Calculated properties

With G0W0@ωB97X-D3(BJ)//ωB97X-D3(BJ), we obtain for gaseous mmp (name: 1-methoxy-2-methyl-2-propoxyl radical) (remark: not checked against measurements) an IE of occupied level 7, numbered from the top with degenerate levels merged of 12.9 eV, an IE of occupied level 8, numbered from the top with degenerate levels merged of 13.2 eV, an IE of occupied level 9, numbered from the top with degenerate levels merged of 13.3 eV, an IE of occupied level 10, numbered from the top with degenerate levels merged of 13.5 eV, an IE of occupied level 11, numbered from the top with degenerate levels merged of 13.8 eV and an IE of occupied level 12, numbered from the top with degenerate levels merged of 14.1 eV.

Calculations on the gas-phase protolysis Cu(P(CH3)3)Cp + HCOOH → Cu(P(CH3)3)(HCOO) + CpH with ωB97M-V//ωB97X-D3(BJ) (remark: this method missed its lab check on activation energies) yield an activation enthalpy at 298 K relative to the separated reactants on the singlet surface of 21.7 kJ mol⁻¹.